Calculated properties

a short-circuited Mo(110)/wurtzite Al0.67Sc0.33N(0001)/Mo(110) capacitor (8 cation planes thick, ordered alloy with zigzag chains of the rarer cation, bcc Mo strained to fit the film, single domain, with 1/3 O added for each outermost cation at its top interface, polarized toward the top interface, planes counted from the interface that the polarization points away from) was studied in r2SCAN+rVV10 (remark: not checked against measurements; an interface reacted), where its out-of-plane polar shift between the cation and anion sublattices at cation layer 1 equals 0.54 Å, its out-of-plane polar shift between the cation and anion sublattices at cation layer 2 equals 0.51 Å, its out-of-plane polar shift between the cation and anion sublattices at cation layer 3 equals 0.51 Å, its out-of-plane polar shift between the cation and anion sublattices at cation layer 4 equals 0.52 Å, its out-of-plane polar shift between the cation and anion sublattices at cation layer 5 equals 0.52 Å and its out-of-plane polar shift between the cation and anion sublattices at cation layer 6 equals 0.51 Å.
Within r2SCAN+rVV10, a shorted capacitor of tetragonal (P4mm) PbZr0.5Ti0.5O3 (001) between Co-ended CoAl(001) electrodes (16 cation planes thick, ending in (Zr,Ti)O2 below and PbO above, ordered alloy, CsCl-type CoAl strained to fit the film, abrupt single-domain model, polarized away from the top interface, planes counted from the interface that the polarization points away from) (remark: not checked against measurements) is found to have an out-of-plane polar shift between the cation and anion sublattices at cation layer 1 of 0.42 Å, an out-of-plane polar shift between the cation and anion sublattices at cation layer 2 of 0.27 Å, an out-of-plane polar shift between the cation and anion sublattices at cation layer 3 of 0.41 Å, an out-of-plane polar shift between the cation and anion sublattices at cation layer 4 of 0.31 Å, an out-of-plane polar shift between the cation and anion sublattices at cation layer 5 of 0.41 Å and an out-of-plane polar shift between the cation and anion sublattices at cation layer 6 of 0.31 Å.